Calculated properties

O$_{6}$Pb$_{2}$TiZr (R3m), Co interstitial (Co$_\text{i}$), at the chemical-potential limit giving the lowest formation energy, Δμ(Co) = 0 eV (elemental reference)
functional: r2SCAN with HSE06 band edges
remark: a lower state may be missing; not checked against measurements
ΔE$_{f}$(q = -1) with the Fermi energy at the VBM: 6.04 eV
E$_{form}$ (E$_{F}$ at midgap): 1.01 eV

4H-SiC (P63mc), B on C's site next to interstitial F, 4H polytype, charge -1, spin 1/2, on the quasi-cubic site of C, about Cs symmetry, nucleus: C with 4 Si at 1.88 to 1.90 Å, 3.04 Å from the atom with the most spin, mean of 2 alike
functional: r2SCAN on HSE06 geometries
remark: this charge is never the stable one; in a test radical the isotropic part was over 25% off the all-electron value
isotropic HFCC for ¹³C: 12.2 MHz
¹³C anisotropic hyperfine parameter b (A∥ = a + 2b): 3.07 MHz

Al(CH$_{3}$CH(CH$_{2}$)CH$_{3}$)F_ads → AlF_ads + CH$_{3}$CH(CH$_{2}$)CH$_{3}$_ads on Al-terminated D023-ZrAl$_{3}$(110)
functional: RPBE//rev-vdW-DF2
activation energy from the adsorbed reactant: 0.59 eV

product complex of the gas-phase silylation Rh(EtCp)(cod) + SiH4 → Rh(SiH3)(cod) + EtCpH, singlet; EtCpH: 1-ethylcyclopentadiene, cod: 1,5-cyclooctadiene
functional: r2SCAN-D4//ωB97X-D3(BJ)
remark: not checked against measurements
ΔH(298 K) relative to separated reactants: 32.4 kJ mol⁻¹

dimerized Ge(100) (2×1) fully covered by OH/H pairs, one per dimer, with the OH groups in line along one side of the row, C atom (in CH3; bonded to 3 H, and to Ge of the surface) of reacted InMe3 (split into C2H6In (on O) and CH3 (on Ge)), at a coverage of 0.78/nm²
functional: r2SCAN+rVV10
remark: other products may be lower
C-H bond distance: 1.09 Å
C(adsorbate)-Ge(surface) bond distance: 1.97 Å
Δz above the uppermost heavy atom of the adsorbate-free surface: 0.3 Å

HfSiO4 (I41/amd), Si on Hf's site next to Si on Hf's site, charge +2, spin 1, about C1 symmetry, nucleus: Si with 4 O at 1.60 to 1.68 Å, part of the defect, 3.99 Å from the atom with the most spin
functional: r2SCAN on HSE06 geometries
Voronoi atomic spin population ρ: 0.000 electrons

initially adsorbate-free W(110) slab with F added at an areal density of 4.7 nm⁻², recoil ejection of W from the surface, outward normal kick of 11.67 eV, W site with 10 W-W and 1 W-F bonds to the surface, 1.59 Å down from the uppermost atom, 0.85 nm² surface cell at 0 K, one trajectory
functional: r2SCAN molecular dynamics
upward displacement of the W atom at 15.73 fs: 0.54 Å
upward displacement of the W atom at 33.07 fs: 1.07 Å
upward displacement of the W atom at 49.13 fs: 1.51 Å
upward displacement of the W atom at 72.01 fs: 2.07 Å
upward displacement of the W atom at 94.9 fs: 2.54 Å
upward displacement of the W atom at 124.32 fs: 3.05 Å

Cu (Fm-3m), cleavage fracture on a (100) plane decorated with Se_Cu substitutional defects, 3.92 Se atoms/nm² (1 per 4 primitive surface cells), charge-neutral supercell, cleaved between atomic layers 1.79 Å apart
functional: r2SCAN+rVV10 on r2SCAN geometries
remark: not checked against measurements
relaxed work of separation W$_{sep}$ (both surfaces combined): 2.88 J/m^2

CoCp(CO)2 adsorbed on bare In0.5Ga0.5As(110), coverage 0.69 per nm², intact
functional: r2SCAN+rVV10
remark: this method missed its lab check; the alloy is an ordered stand-in
ΔE$_{ads}$ (negative means binding): -0.96 eV

Al$_{3}$N$_{4}$Y (Cm), Pd dopant on an Al site (PdAl), chemically ordered alloy, 2a site, 4 N neighbors, mean bond length 1.95 Å
functional: HSE06 hybrid DFT
E$_{ZPL}$ (electron capture, initial charge 0): 2.02 eV
d$_{FC}$ (electron capture, initial charge state 0): 0.69 eV
average phonon energy for electron capture in charge state 0: 72 meV
Huang–Rhys factor S (lower bound, electron capture, q = 0): 9.6
classical activation energy for non-radiative electron capture by a centre of charge 0: 0.63 eV
vertical emission energy for radiative electron capture by the 0 state: 1.32 eV

diamond cubic Si (Fd-3m), Al on Si's site next to interstitial C, net spin 1 μB at charge 0 and 0 μB at charge -1, in a metastable form at charge 0
functional: r2SCAN meta-GGA
remark: such values missed their lab check
E(q = 0, R$_{eq}$ of q = -1) − E(q = 0, R$_{eq}$ of q = 0): 0.08 eV
S$_{HR}$ in charge state 0, from the geometry of charge state -1: 2.7
effective phonon energy at charge 0, 0/-1 configuration coordinate: 30 meV
E(q = -1, R$_{eq}$ of q = 0) − E(q = -1, R$_{eq}$ of q = -1): 0.08 eV
S$_{HR}$ in charge state -1, from the geometry of charge state 0: 2.7
effective phonon energy at charge -1, 0/-1 configuration coordinate: 31 meV

amorphous InZnO_x (In/Zn = 1/2), O atom (bonded to 1 In and 3 Zn at 1.95 to 2.14 Å), quenched structure 7, no defects
functional: r2SCAN with semicore states
remark: such values missed their lab check; a learned potential made the glass
¹⁷O quadrupolar coupling constant C_Q: 2.39 MHz

wurtzite GaN (P6$_{3}$mc), Mg–Si complex (MgGa–SiGa), charge 0, atom: Mg with 4 N at 2.02 to 2.09 Å, part of the defect
functional: r2SCAN meta-GGA
ground-state Bader charge of Mg: 1.62 e

zincblende AsGa (F-43m), Si–Si complex (SiAs–SiGa), lowest-energy configuration for each charge state
functional: HSE06 hybrid DFT
P$_{min}$ (q = 0), lowest principal value of the elastic dipole tensor P$_{ij}$ (P > 0 for expansion): -2.6 eV
median of the three elastic dipole tensor eigenvalues for the defect with charge 0 (positive when the crystal tends to expand): -2.3 eV
elastic dipole tensor, max. principal value (q = 0, > 0 for expansion): -2.3 eV

O-site vacancy in the amorphous phase of In$_{2}$O$_{3}$, realization no. 2 of the 180-atom cell
functional: r2SCAN + transition-state theory
remark: a learned potential made the glass; not checked against measurements; corrected for the glass's own relaxation
base-10 logarithm of the defect diffusivity in cm²/s at 100 °C in the +2 charge state: -19.7
base-10 logarithm of the defect diffusivity in cm²/s at 200 °C in the +2 charge state: -15.8
base-10 logarithm of the defect diffusivity in cm²/s at 300 °C in the +2 charge state: -13.2
base-10 logarithm of the defect diffusivity in cm²/s at 400 °C in the +2 charge state: -11.4

theta-Al$_{2}$O$_{3}$, N interstitial (N$_\text{i}$), at the global minimum of its migration energy profile
functional: r2SCAN meta-GGA
remark: a rival form or path lies close; not checked against measurements
lowest principal value of the force dipole tensor at defect charge q = -3, Fermi level at the top of the valence band (positive when it dilates the crystal): 10.4 eV
middle principal elastic dipole moment at charge -3, Fermi level at VBM (sign convention: positive expands the crystal): 26.2 eV
largest principal value of the elastic dipole tensor in charge state -3 with the Fermi level at the VBM (positive for lattice expansion): 28.6 eV

BN (F-43m), Be on B's site next to a vacancy of N, charge +2, atom: B with 3 N at 1.46 to 1.47 Å, 1.9 Å from the defect
functional: r2SCAN meta-GGA
ground-state Bader charge of B: 2.18 e
B Bader charge variation ΔQ with respect to the perfect lattice: -0.01 e

amorphous Ga-Zn oxide (Ga:Zn = 5:1), Zn atom (bonded to 4 O; 3.73 Å from the defect) at an O vacancy (charge +2; the missing O was bonded to 3 Ga and 1 Zn; nearest metals Ga at 1.9 Å, Ga at 2.3 Å, Zn at 2.5 Å, Ga at 2.8 Å and Ga at 3.0 Å)
functional: r2SCAN meta-GGA
remark: such values missed their lab check; a learned potential made the glass; includes a lasting rearrangement of the glass; the sign means little, as η is near 1
electric quadrupole interaction constant C_Q(⁶⁷Zn): 11.0 MHz
η$_{Q}$: 0.95

β-Ga$_{2}$O$_{3}$, Hf–Li complex (HfGa–LiGa), charge 0, spin 1/2, on the Ga site with 6 O at a mean 2.00 Å and the Ga site with 6 O at a mean 2.00 Å, about C1 symmetry, nucleus: O with 2 Ga at 1.90 to 2.06 Å and 1 Li at 2.13 Å, with the most spin
functional: HSE06 hybrid DFT
spin-up minus spin-down p occupation in the atom's PAW sphere: 0.707 electrons

CH$_{3}$CH$_{2}$OH(ads) → CH$_{2}$CH$_{2}$OH(ads) + H(ads) on Ir(111) with 1.9 nm⁻² of preadsorbed hexafluoroacetylacetonate, 1.61 nm² cell, hfac: hexafluoroacetylacetonate
functional: r2SCAN+rVV10//rev-vdW-DF2
remark: the same calculation in rev-vdW-DF2 missed its lab check on clean surfaces' barriers
activation energy from the adsorbed reactant: 0.63 eV
reverse barrier referenced to the products adsorbed separately: 0.79 eV

a-InGaZnO (In:Ga:Zn = 2:1:3), Zn atom (bonded to 4 O; 3.68 Å from the defect) at an O vacancy (charge 0; the missing O was bonded to 2 In, 1 Ga and 1 Zn; nearest metals In at 1.7 Å, Zn at 1.9 Å, Ga at 2.1 Å, In at 2.7 Å and Zn at 3.7 Å)
functional: HSE06 on r2SCAN geometries
remark: such values missed their lab check; a learned potential made the glass
electric quadrupole interaction constant C_Q(⁶⁷Zn): 24.4 MHz

the third intermediate in the aqueous cleavage of the Si-Ge bond of SiH2(GeH3)-GeH3 (a cluster model of SiGe) by HF2⁻, 6 further explicit waters, etchant at 1 mol/L, associative path; at this point: with the bond broken and a new group on the center
functional: ωB97M-V/SMD//B3LYP-D4
IAO partial charge of the central Si: 0.98 e
IAO charge on the leaving Ge: -0.40 e

N on O's site near the interface of amorphous Al2O3 on amorphous InGaZnO4, 0.2 Å into the amorphous InGaZnO4 from interface 1
functional: TASK
remark: one site in one model; a metastable level in HSE06; the glass itself may hold the carrier; includes a wider rearrangement of the stack; an unsure charge correction; its depth differs with its charge; the same calculation in HSE06 missed its lab check
trap energy E$_{T}$ − E$_{V}$ for the +7/+6 transition, with respect to the a-InGaZnO$_{4}$ valence band: 0.59 eV

shorted FeCAP made of (001)-oriented Pca21 ZrO$_{2}$ and (111)-oriented, titanium-terminated TiN electrodes, 8 cation planes thick, rock-salt TiN strained to fit the film, abrupt single-domain model, polarization counted from cubic fluorite, with 1 O removed for each outermost cation at its top interface, at the top electrode
functional: RPBE on r2SCAN+rVV10 geometries
remark: the same calculation in r2SCAN+rVV10 missed its lab check; a band edge is near the Fermi level in r2SCAN+rVV10, so carriers may spill into the film; electrons in the film probably pin an interface's barrier; includes any change in the interface's bonding
Φ$_{n}$(P away from electrode) − Φ$_{n}$(P toward electrode): 0.85 eV

α-cristobalite SiO$_{2}$(101) with a single-silanol density of 4.9 nm⁻², reaction Ge-O-H* + SiMe3(NMe2) → Ge-O-SiMe3* + HNMe2 (next cycle's ligand exchange; following O-H* + GeCl4 → O-GeCl3* + HCl and then O-GeCl3* + H2O → O-GeCl2(OH)* + HCl and then O-GeCl2(OH)* + H2O → O-GeCl(OH)2* + HCl and then O-GeCl(OH)2* + H2O → O-Ge(OH)3* + HCl; the grafted Ge is bonded to one O of the surface), in-plane supercell area of 1.63 nm²
functional: r2SCAN+rVV10
ZPE correction to the activation energy relative to the adsorbed state: 0.01 eV
vibrational zero-point contribution to the saddle-point energy relative to the reactants at infinite separation: 0.01 eV
ZPE correction to E$_{ads}$ (before reaction): 0.00 eV
ΔE$_{ZPE}$ of reaction, separated products minus separated reactants: 0.03 eV

V_O at the 180° (100) domain wall in orthorhombic Pca2_1 HfO$_{2}$, tetragonal order retained and polar layers in registry across the DW, defect charge +1, site (0.25, 0.75, 0.25) of the nonpolar reference cell, O site coordination 3, 1 defect/51 Å² of DW
functional: r2SCAN on r2SCAN+rVV10 geometries
remark: not checked against measurements; uncorrected for its images' field, which can attract the wall
absolute value of the defect energy difference between the two domains: 0.005 eV

luzonite Ga3AlAs4 (P-43m), Bi on Ga's site, an ordered alloy, with the pure elements as reservoirs
functional: r2SCAN with HSE06 band edges
remark: not checked against measurements
E$_{form}$ (E$_{F}$ at midgap): 2.52 eV
most stable charge state with the Fermi level at midgap: 0.00 e

fluorine-terminated m-ZrO$_{2}$(-111) with a F surface density of 18.0 nm⁻², reaction Zr* + NH3(g) → Zr(NH3)* at a top Zr atom (originally bonded to 6 F; already out on the surface, 6.4 Å from its lattice site), rebuilt surface, 1.33 nm² simulation cell
functional: RPBE//r2SCAN+rVV10
remark: not checked against measurements; includes a rearrangement of the surface; the surface has many rebuilt forms, and lower ones may exist; the surface is metastable, as it has a lower form
ΔE$_{uptake}$ of the ligand: 0.42 eV

the reaction Mo(C6H6)2(g) → Mo(s) + C6H6(g) + 3 C2H2(g)
functional: ωB97M-V with measured sublimation enthalpies
remark: this method missed its lab check
298 K reaction enthalpy: 4.35 eV

amorphous Si$_{2}$N$_{2}$O surface with 1.7 NH$_{2}$/nm², 3.4 OH/nm² and 3.4 NH/nm², etch step (*O)SiF3 + HF(g) + HF(g) → *OH + HF(g) + SiF4(g) (HF breaking the last Si-O back bond, with a second HF as the proton's relay; once the site has reacted with 2 HF; the site also has a dative bond to *NH2), reacting Si with initial Si–F 1.64, 1.64, 1.67 Å, Si–N 1.75 Å and Si–O 1.77 Å, 1.77 Å bond cleaved, 1.18 nm² supercell
functional: HSE06-D3(BJ)//r2SCAN+rVV10
remark: not checked against measurements; one patch of a glass that a learned potential made; one site of one small amorphous model; the reference surface relaxed to a lower form; the surface is metastable, as it has a lower form
net energy change from separated reactants to separated products at the best site located: -0.33 eV

Co (P6$_{3}$/mmc), under uniaxial strain perpendicular to (11-20), in-plane lattice parameters fixed
functional: DFT (PBEsol)
remark: past the first instability in PBEsol
strain energy at 48% tensile strain: 870.5 meV/atom
strain energy at 49.5% tensile strain: 904.3 meV/atom
strain energy at 50.2% tensile strain: 921.3 meV/atom
strain energy at 51% tensile strain: 938.4 meV/atom
strain energy at 54% tensile strain: 1006.0 meV/atom
strain energy at 57% tensile strain: 1073.3 meV/atom

wurtzite AlN (P6$_{3}$mc), C–Li complex (CN–LiAl), charge 0, spin 1/2, about Cs symmetry, nucleus: N with 4 Al at 1.86 to 1.88 Å, 2.79 Å from the atom with the most spin, mean of 2 alike
functional: r2SCAN on HSE06 geometries
remark: this charge is never the stable one; in a test radical the isotropic part was over 25% off the all-electron value
¹⁴N Fermi contact hyperfine constant: 2.86 MHz
¹⁴N dipolar HFCC A$_{dip}$ (A∥ = A$_{iso}$ + 2A_dip): 1.71 MHz